1. Ca2Rh3Si (P63/mmc, #194): DFT-r2SCAN reflectance (λ = 450 nm) 52 %, reflectance (λ = 550 nm) 58 %, reflectance (λ = 633 nm) 57 %, reflectance (λ = 650 nm) 57 %
2. Cr8GaTa3 (P3m1, #156): DFT-r2SCAN reflectance (λ = 450 nm) 62 %, reflectance (λ = 550 nm) 61 %, reflectance (λ = 633 nm) 59 %, reflectance (λ = 650 nm) 59 %
3. ScZn5Zr2 (I4/mmm, #139): DFT-r2SCAN reflectance (λ = 450 nm) 51 %, reflectance (λ = 550 nm) 53 %, reflectance (λ = 633 nm) 47 %, reflectance (λ = 650 nm) 48 %
4. Mg2Al (C2/m): DFT-r2SCAN reflectance (λ = 450 nm) 90 %, reflectance (λ = 550 nm) 89 %, reflectance (λ = 633 nm) 89 %, reflectance (λ = 650 nm) 89 %
5. S2Sc6Se3Zn (C2/m, #12): DFT-r2SCAN reflectance (λ = 450 nm) 32 %, reflectance (λ = 550 nm) 41 %, reflectance (λ = 633 nm) 48 %, reflectance (λ = 650 nm) 49 %
6. CRhTi2 (R-3m, #166): DFT-r2SCAN reflectance (λ = 450 nm) 50 %, reflectance (λ = 550 nm) 51 %, reflectance (λ = 633 nm) 52 %, reflectance (λ = 650 nm) 52 %
7. CSc2Se (R-3m, #166): DFT-r2SCAN reflectance (λ = 450 nm) 38 %, reflectance (λ = 550 nm) 39 %, reflectance (λ = 633 nm) 40 %, reflectance (λ = 650 nm) 40 %
8. Y4TeS3 (P63/mmc): DFT-r2SCAN reflectance (λ = 450 nm) 28 %, reflectance (λ = 550 nm) 62 %, reflectance (λ = 633 nm) 75 %, reflectance (λ = 650 nm) 76 %
9. AlCaPd (Pnma, #62): DFT-r2SCAN reflectance (λ = 450 nm) 60 %, reflectance (λ = 550 nm) 57 %, reflectance (λ = 633 nm) 63 %, reflectance (λ = 650 nm) 64 %
10. Se3SnTe (P63mc, #186): r²SCAN+rVV10 reflectance (λ = 450 nm) 60 %, reflectance (λ = 550 nm) 58 %, reflectance (λ = 633 nm) 55 %, reflectance (λ = 650 nm) 55 %
11. AgAuBaSr (Amm2, #38): DFT-r2SCAN reflectance (λ = 450 nm) 48 %, reflectance (λ = 550 nm) 45 %, reflectance (λ = 633 nm) 53 %, reflectance (λ = 650 nm) 55 %
12. AgAuPd2 (P4/mmm, #123): DFT-r2SCAN reflectance (λ = 450 nm) 53 %, reflectance (λ = 550 nm) 56 %, reflectance (λ = 633 nm) 57 %, reflectance (λ = 650 nm) 58 %
13. FeO6RhSr2 (Fm-3m, #225): r²SCAN+U reflectance (λ = 450 nm) 19 %, reflectance (λ = 550 nm) 19 %, reflectance (λ = 633 nm) 20 %, reflectance (λ = 650 nm) 21 %
14. cubic Laves phase Co2Yb: DFT-r2SCAN reflectance (λ = 450 nm) 56 %, reflectance (λ = 550 nm) 65 %, reflectance (λ = 633 nm) 67 %, reflectance (λ = 650 nm) 66 %
15. In2Pd3Y (P-3m1, #164): DFT-r2SCAN reflectance (λ = 450 nm) 33 %, reflectance (λ = 550 nm) 48 %, reflectance (λ = 633 nm) 59 %, reflectance (λ = 650 nm) 63 %
16. Ag2BaGa2 (I4/mmm, #139): DFT-r2SCAN reflectance (λ = 450 nm) 56 %, reflectance (λ = 550 nm) 58 %, reflectance (λ = 633 nm) 65 %, reflectance (λ = 650 nm) 66 %
17. ScMgNi (Cmcm): DFT-r2SCAN reflectance (λ = 450 nm) 56 %, reflectance (λ = 550 nm) 60 %, reflectance (λ = 633 nm) 64 %, reflectance (λ = 650 nm) 64 %
18. Rh7Si4Y3 (C2/m, #12): DFT-r2SCAN reflectance (λ = 450 nm) 54 %, reflectance (λ = 550 nm) 54 %, reflectance (λ = 633 nm) 56 %, reflectance (λ = 650 nm) 57 %
19. AuSbTe (P3m1, #156): r²SCAN+rVV10 reflectance (λ = 450 nm) 82 %, reflectance (λ = 550 nm) 82 %, reflectance (λ = 633 nm) 83 %, reflectance (λ = 650 nm) 82 %
20. ErNi3Al9 (R32): DFT-r2SCAN reflectance (λ = 450 nm) 56 %, reflectance (λ = 550 nm) 51 %, reflectance (λ = 633 nm) 50 %, reflectance (λ = 650 nm) 50 %
21. WMnRhIr (Pmmm): DFT-r2SCAN reflectance (λ = 450 nm) 63 %, reflectance (λ = 550 nm) 64 %, reflectance (λ = 633 nm) 62 %, reflectance (λ = 650 nm) 61 %
22. Bi2K2SSc2 (I4/mmm, #139): r²SCAN+rVV10 reflectance (λ = 450 nm) 41 %, reflectance (λ = 550 nm) 38 %, reflectance (λ = 633 nm) 34 %, reflectance (λ = 650 nm) 34 %
23. SrIr4Sn6 (I-42m): DFT-r2SCAN reflectance (λ = 450 nm) 47 %, reflectance (λ = 550 nm) 50 %, reflectance (λ = 633 nm) 43 %, reflectance (λ = 650 nm) 42 %
24. InLa2OSr (P4/mmm, #123): r²SCAN+rVV10 reflectance (λ = 450 nm) 51 %, reflectance (λ = 550 nm) 52 %, reflectance (λ = 633 nm) 57 %, reflectance (λ = 650 nm) 57 %